DFT results

Hf4C3 (C2/m)
functional: r²SCAN
heat of formation: -1.0 eV atom⁻¹

AlInPd2 (Fm-3m)
functional: r²SCAN
heat of formation: -0.7 eV atom⁻¹

rutile germania (P4_2/mnm)
functional: r2SCAN+U
heat of formation: -1.9 eV atom⁻¹
measured: formation enthalpy -580.2 kJ/mol (crII, 298.15 K)

Zr9LaO20 (P1)
functional: r²SCAN
heat of formation: -3.6 eV atom⁻¹

InIr2Zr2 (P4/mbm)
functional: r²SCAN
heat of formation: -0.8 eV atom⁻¹

HgY3Te2 (Immm)
functional: r2SCAN+rVV10
heat of formation: -1.3 eV atom⁻¹

ZnCu2SiTe2S2 (C2)
functional: r2SCAN+rVV10
heat of formation: -0.4 eV atom⁻¹

HfIn2S3 (P2_1/m)
functional: rev-vdW-DF2
heat of formation: -1.0 eV atom⁻¹

PtSc2Ge (Fm-3m)
functional: r²SCAN
heat of formation: -1.0 eV atom⁻¹

Hf3C2O (C2/m)
functional: r²SCAN
heat of formation: -1.7 eV atom⁻¹

Au3Ba2Si (Fmmm)
functional: r2SCAN+rVV10
heat of formation: -0.7 eV atom⁻¹

Pd3S4 (R-3m)
functional: optB86b-vdW
heat of formation: -0.2 eV atom⁻¹